First-principles data

r2SCAN run on Ca5Pb4Al (space group P4/mmm), under 1 GPa finished: calculated density = 6.220 g/cm^3, average nearest-neighbor distance = 3.308 Å, distance from aluminum to the closest atom in its first coordination shell = 3.175 Å, first-shell Al bond distance (max.) = 3.175 Å, ΔV/V = -2.474 %
r2SCAN+D3(BJ) run on Li2TiBr6 (space group P-31m) finished: average volume per atom = 25.0 Å3/atom
r2SCAN run on KSrHgSb (space group P-43m) finished: calculated energy band gap = 1.33 eV
HSEsol run on 2H-TaS2 (space group P63/mmc) (remark: doubtful: it includes the strain energy of another functional's geometry) finished: ΔE (vs. Fmm2 phase) = -2.83 meV per atom
r2SCAN+rVV10 run on Mn5Ge (space group P-62m) finished: average volume per atom = 10.8 Å3/atom
PBEsol run on Pt2Ni2GeSi (space group P4mm) finished: C33 = 372.1 GPa, C44 = 49.71 GPa, VRH Poisson's ratio = 0.373, longitudinal sound speed in the polycrystalline material = 4.829 km/s, aggregate shear-wave velocity V_S = 2.172 km/s, Debye temperature from elastic wave velocities = 310.4 K
rev-vdW-DF2 run on SnBr2I2 (space group C2/c), at 1 GPa (remark: doubtful) finished: harmonic average of the effective mass of holes over crystal directions = 0.672 m_0
MACE-MPA-0 (machine-learned potential) run on CuNiS2 (space group P63/mmc) finished: lowest ω_opt(Γ) (< 0 if imaginary) = 39.67 cm⁻¹
HSE06+BSE run on BeZnSe2 (space group Pmc21) finished: n(589 nm) with excitonic effects = 2.720
PET-OMat-S (machine-learned potential) run on Sn3Ge3Si2 (space group R3m) (remark: without LO-TO splitting) finished: highest optical phonon frequency at Γ = 330 cm⁻¹
vdW-DF-C09 run on MgCdSSe (space group R3m) finished: harmonic average of the effective mass of holes over crystal directions = 0.421 m_0
PBEsol+DMFT run on Nb3W6Ta2Mo (space group Immm), under 4.5 GPa finished: max. long-lived d moment (PM state) = 0.052 μB, instantaneous d-shell moment (maximum over sites) = 1.729 μB, ratio of the quasiparticle effective mass to the band mass = 1.028